When MgMn3STe3 [C2] is calculated with LDA, the calculated bandgap is 0.31 eV.
When hexagonal CoPt5 [P-62m, No. 189] is calculated with PBEsol, the elastic stiffness c13 is 207.9 GPa, the elastic stiffness c33 is 383.2 GPa, the elastic stiffness c44 is 48.55 GPa, the maximum site-projected spin moment is 2.130 Bohr magnetons, the Poisson's ratio (Voigt–Reuss–Hill average) is 0.374 and the longitudinal sound speed in the polycrystalline material is 4.317 km s⁻¹.